According to DFT (r2SCAN), FeSi4P4 [P1, No. 1] has a mean linear thermal expansion at 300 K in the full quasi-harmonic approximation by r2SCAN of 5.6 10⁻⁶/K and a share of the positive part of the expansion at 300 K that modes with a negative Grüneisen parameter cancel, by r2SCAN of 0.00 %. At the DFT (r2SCAN) level, mullite-type Bi2Al4O9 shows a mean linear thermal expansion at 300 K in the full quasi-harmonic approximation by r2SCAN of 4.6 10⁻⁶/K and a share of the positive part of the expansion at 300 K that modes with a negative Grüneisen parameter cancel, by r2SCAN of 6 %. At the DFT (r2SCAN) level, FeB-type HfSi [Pnma] shows a mean linear thermal expansion at 300 K in the full quasi-harmonic approximation by r2SCAN of 7.7 10⁻⁶/K and a share of the positive part of the expansion at 300 K that modes with a negative Grüneisen parameter cancel, by r2SCAN of 0.00 %. At the DFT (r2SCAN) level, antiperovskite Ti3InN shows a mean linear thermal expansion at 300 K in the full quasi-harmonic approximation by r2SCAN of 5.4 10⁻⁶/K and a share of the positive part of the expansion at 300 K that modes with a negative Grüneisen parameter cancel, by r2SCAN of 7 %. At the DFT (r2SCAN) level, the copper scandium oxide Cu2ScO4 [C2/c, No. 15] shows a mean linear thermal expansion at 300 K in the full quasi-harmonic approximation by r2SCAN of 8.3 10⁻⁶/K and a share of the positive part of the expansion at 300 K that modes with a negative Grüneisen parameter cancel, by r2SCAN of 0.00 %. According to DFT (r2SCAN), carlfriesite (CaTe3O8) has a mean linear thermal expansion at 300 K in the full quasi-harmonic approximation by r2SCAN of 11.9 10⁻⁶/K and a share of the positive part of the expansion at 300 K that modes with a negative Grüneisen parameter cancel, by r2SCAN of 5 %. At the DFT (r2SCAN) level, the aluminum hafnium nitride AlHf3N2 [P6_3/mmc, No. 194] shows a mean linear thermal expansion at 300 K in the full quasi-harmonic approximation by r2SCAN of 7.3 10⁻⁶/K and a share of the positive part of the expansion at 300 K that modes with a negative Grüneisen parameter cancel, by r2SCAN of 0.00 %. At the DFT (r2SCAN) level, KSr2BiF8 [I4/mmm] shows a mean linear thermal expansion at 300 K in the full quasi-harmonic approximation by r2SCAN of 23.2 10⁻⁶/K and a share of the positive part of the expansion at 300 K that modes with a negative Grüneisen parameter cancel, by r2SCAN of 0.00 %.